First-principles data

Task: estimate the HSE06 with spin–orbit coupling result for BaGaSnH in P3m1.
Answer: S (undoped, τ ∝ 1/DOS, 600 K) 211 uV/K and S (undoped, τ ∝ 1/DOS, 900 K) 178 uV/K

Q: What does r2SCAN with spin–orbit coupling give for antiperovskite Er₃AlC (remark: The undoped crystal's own electrons and holes change the coefficient by 10 μV/K or more up to 10²⁰ per cm³ at 300 K, up to 10²¹ at 600 K and up to 10²¹ at 900 K, and the second set's often at heavier doping and lower temperature too. Those values, of which some even have their sign reversed, hang on the overlap, and on giving electrons and holes the same relaxation time. r2SCAN can close a real gap. In the DFT code and without spin-orbit coupling, HSE06 gives these bands no gap)?
A: The electrical conductivity per relaxation time σ/τ of the undoped material at 300 K is 16 ×10¹⁸ per Ω m s, the electrical conductivity per relaxation time σ/τ of the undoped material at 600 K is 20 ×10¹⁸ per Ω m s and the electrical conductivity per relaxation time σ/τ of the undoped material at 900 K is 26 ×10¹⁸ per Ω m s.

Task: estimate the r2SCAN+rVV10 result for Al₃AsSe₃ in No. 8 (at T = 300 K).
Answer: a-axis lattice thermal conductivity of a single 100 nm grain 4.3 W m⁻¹ K⁻¹, κ_L along b in a single 100 nm grain 10 W m⁻¹ K⁻¹ and c-axis κ_ph within one 100 nm crystallite 4.3 W m⁻¹ K⁻¹

Q: What does DFT (r2SCAN) give for IrTaO₄ in No. 109 (at T = 300 K)?
A: The cubic anharmonicity of the forces at classical thermal amplitudes as a percentage of the harmonic term is 14, the percent of heat-carrying phonon scattering due to four-phonon processes is 5 and the percentage of κ_lat carried by phonon coherences is 3.